Formula	Space group	Case	Theory	Remark	Result
HfO2	Pca21	Y on Hf's site, net spin 1 μB at charge 0 and 0 μB at charge -1	DFT-r2SCAN	the same atoms are lower as another defect; such barriers missed their lab check, and real ones can be far lower	classical capture barrier from the configuration-coordinate curves (electron capture at charge 0) 2.43 eV
individual Ru atom on the (110) surface of Ag	-	-	r²SCAN+rVV10	this method missed its lab check on metal adatoms; the adatom is metastable, as it's lower once it enters or rearranges the surface	adsorption energy from the free atom (negative if bound) -3.567 eV
cubic Al3Sc (scandium trialuminide)	#221	P(i) defect	PBEsol + defect scattering theory	not checked against measurements; a host atom left its site as it relaxed	residual resistivity in the dilute limit 16.2 μΩ cm per at.%
cubic MgO (magnesium oxide)	#225	Co(Mg) defect, lowest formation energy configuration for each q	HSEsol	the spin is unsure; not checked against measurements	transition level above valence band (+1/0) 1.96 eV; pressure coefficient of the transition level's height above the valence band (+1/0) 27 meV/GPa; pressure coefficient of the transition level's depth below the conduction band (+1/0) 36 meV/GPa
layer of atomic F on the Si-terminated C54-TiSi2(111) surface	-	axes a < b < c, 10.3 F atoms/nm²	rev-vdW-DF2	this method missed its lab check on pure metals; the clean surface is partly reconstructed; the layer reconstructs the surface, and other reconstructions may be lower	mean adsorption energy per F atom (F taken from gaseous HF minus ½ H2, negative if exothermic) -1.34 eV
Q³ α-cristobalite SiO2(101) surface (4.9 SiOH nm⁻²)	-	band of the skeletal bend at CH bonded to two C and Ru (mixed with the antisymmetric Ru-C stretch of CH bonded to two C and Ru; one mode per cell) at the reacting site after the step O-H* + Ru(EtCp)(dmpd) → O-Ru(EtCp)* + Hdmpd (dmpd = 2,4-dimethylpentadienyl), lateral cell size 1.6 nm²	r²SCAN+rVV10	such values missed their lab check in r2SCAN+rVV10; the product may have lower forms	harmonic wavenumber 581 cm-1; harmonic wavenumber with D in place of H 508 cm-1
rhombohedral Sb2Te3	R-3m	Ge on Te's site, on the 6c site with 3 Sb neighbours at a mean 3.00 Å	r²SCAN+rVV10 with HSE06 band edges	a further charge may be stable; this method missed its lab check	highest stable charge 0.00 e; lowest stable charge -2 e
gaseous CHFI	-	name: fluoroiodomethyl radical	B2GP-PLYP-D3(BJ)//ωB97X-D3(BJ)	not checked against measurements	vertical ionization energy 8.60 eV; vertical electron affinity 0.34 eV; adiabatic electron affinity 1.47 eV; anion vertical detachment energy 2.58 eV
Al(CH3)Cl/Mo(321)	-	-	r²SCAN+rVV10//rev-vdW-DF2	the same calculation in rev-vdW-DF2 missed its lab check; some starts fell apart, so it may be short-lived	formation energy (against Al(s), CH4(g), HCl(g) and H2(g)) -3.06 eV
amorphous In-Ga-Zn oxide (In:Ga:Zn = 5:1:3)	-	In atom (neighbours O at 2.11, 2.13, 2.15, 2.29, 2.31 and 2.36 Å; nearest metal Ga at 3.02 Å; 2.77 Å from the defect) at interstitial H (charge +1; as a hydroxyl; nearest metals Zn at 2.4 Å, In at 2.7 Å, Ga at 2.8 Å, In at 2.8 Å and Zn at 3.0 Å)	DFT-r2SCAN	not checked against measurements; a learned potential made the glass; without the cell's charged background, about 0.2 eV higher per unit of positive charge; with the core hole its sign may differ	initial-state In 1s binding-energy shift (relative to its element's mean in the defect-free film) 0.14 eV; initial-state In 1s binding-energy shift (relative to the same atom without the defect) 0.33 eV
reduced-density amorphous InGaZnO4 (ρ = 5.24 g cm⁻³)	-	O atom (bonded to 1 In, 1 Ga and 2 Zn; 3.27 Å from the defect) at interstitial H (charge -1; as a hydroxyl; nearest metals Ga at 2.5 Å, In at 2.6 Å, In at 2.8 Å, In at 2.8 Å and In at 3.1 Å)	LAK on r²SCAN geometries	such values missed their lab check; a learned potential made the glass; metals trap two of the electrons, and in HSE06 such forms are almost never as stable as charge +1	quadrupole coupling C_Q of ¹⁷O -2.05 MHz
the reaction CH3NCCH2* → CH3NC* + CH2* on Si-terminated MnP-type RhSi(011) (axes b < a < c)	-	-	rev-vdW-DF2	this method missed its lab check	activation barrier from the adsorbed reactant 1.29 eV; energy of the transition state relative to the gas-phase reactant -0.97 eV